HfAl$_2$F$_8$ [C2/m] | DFT-PBEsol | bulk modulus K: 53 GPa
Hf$_3$Ti$_3$GeSi$_2$ [P$\bar{6}$2m] | DFT-HSE06 | bulk modulus K: 153 GPa
MgVRh2 [Fm-3m] | DFT-PBEsol | bulk modulus K: 192 GPa
ScMnIr4 [F-43m] | SevenNet-0 (machine-learned potential) (remark: not the ground state) | bulk modulus K: 226 GPa
ZrMnGaC [P-6m2] | MACE-MPA-0 (machine-learned potential) | bulk modulus K: 105 GPa
Mg2NiCu [Fm-3m] | DFT (LDA) | bulk modulus K: 91 GPa
TiRuRhAl [F$\bar{4}$3m] | DFT-PBEsol | bulk modulus K: 228 GPa
Sc6TaO12 [R-3] | SevenNet-l3i5 (machine-learned potential) | bulk modulus K: 144 GPa
Ti$_2$MoGe$_2$ [P4/mbm] | PET-OMAD-S (machine-learned potential) | bulk modulus K: 162 GPa
CsPtO6I [P312] | DFT-r2SCAN | bulk modulus K: 59 GPa
BaNiSn$_2$ [Cmcm] | DFT-HSE06 | bulk modulus K: 58 GPa
PdNi$_5$ [P$\bar{6}$2m], on the lattice of MnNi5 | DFT-PBEsol | bulk modulus K: 280 GPa
C2H9N4O4Sb [Cc] | SevenNet-0+D3(BJ) (machine-learned potential) | bulk modulus K: 18 GPa
Te [Pm-3m] | WC | bulk modulus K: 59 GPa; vs experimental value: Te (P3121): bulk modulus = 23 GPa (298 K, isothermal)
Al$_5$Ga$_3$P$_4$As$_4$ [Cm] | DFT-r2SCAN | bulk modulus K: 74 GPa
TiNiAgAl [F$\bar{4}$3m] | HSE12s | bulk modulus K: 134 GPa
MnFe$_2$In$_3$ [P4/mmm] | PET-OMat-S (machine-learned potential) (remark: not the ground state) | bulk modulus K: 74 GPa
AuBi [P6$_3$/mmc] | DFT-HSE06 | bulk modulus K: 84 GPa
NbNi$_7$ [Fm$\bar{3}$m] | MACE-MPA-0 (machine-learned potential) | bulk modulus K: 216 GPa
Ti$_2$Br$_5$Cl [Amm2] | r2SCAN+D3(BJ) | bulk modulus K: 16 GPa
Ba2SrO3 [C2/m], C2 order | rigid-ion Morse (force field) | bulk modulus K: 62 GPa
Ag$_2$ZnSi$_2$ [C2/m] | DFT (LDA) | bulk modulus K: 110 GPa
TaTi$_4$W$_5$ [P4/mmm] | EAM (force field) | bulk modulus K: 230 GPa
Ni5Mn2Sb [I4/mmm] | DFT-r2SCAN | bulk modulus K: 168 GPa
ScRuIn$_5$ [P4/mmm] | DFT-r2SCAN | bulk modulus K: 83 GPa
CrMo$_3$ [Fm$\bar{3}$m], at 5 GPa | DFT-r2SCAN | bulk modulus K: 289 GPa
LaCo$_3$CuC [P6/mmm] | MACE-MPA-0 (machine-learned potential) | bulk modulus K: 139 GPa
RbLaV$_2$O$_6$ [Fm$\bar{3}$m] | PET-OMat-S (machine-learned potential) | bulk modulus K: 168 GPa
NiPt$_2$Cu$_3$ [Pmmm] | EAM (force field) | bulk modulus K: 165 GPa
L12 CoPt$_3$ | DFT-r2SCAN | bulk modulus K: 244 GPa
V3Ag2 [I4/mmm] | DFT-r2SCAN | bulk modulus K: 143 GPa
BaCu$_4$Se$_3$ [Cmcm] | SevenNet-0 (machine-learned potential) | bulk modulus K: 50 GPa